Within harmonic transition-state theory on optB88-vdW//rev-vdW-DF2, Al(CH2CHCH2)(C2H5)(a) → Al(CH2CHCH2)(a) + C2H5(a), NiAl(110), Al/Ni termination (remark: the same calculation in rev-vdW-DF2 missed its lab check on barriers) is found to have a base-10 logarithm of the forward reaction rate constant in s⁻¹ at 200 °C of 4.5, a base-10 logarithm of the forward reaction rate constant in s⁻¹ at 300 °C of 6.0, a base-10 logarithm of the forward reaction rate constant in s⁻¹ at 400 °C of 7.1 and a 300 °C reverse rate constant per site at unit coverages, log10(k/s⁻¹) of 9.8.

Within harmonic transition-state theory on r2SCAN+rVV10//rev-vdW-DF2, CH3NC(C)O* dissociation into CH3NCO* and C* on Ru(10-11) (remark: the same calculation in rev-vdW-DF2 missed its lab check on barriers) is found to have a base-10 logarithm of the forward reaction rate constant in s⁻¹ at 200 °C of 6.8, a base-10 logarithm of the forward reaction rate constant in s⁻¹ at 300 °C of 7.9, a base-10 logarithm of the forward reaction rate constant in s⁻¹ at 400 °C of 8.7 and a 300 °C reverse rate constant per site at unit coverages, log10(k/s⁻¹) of 0.7.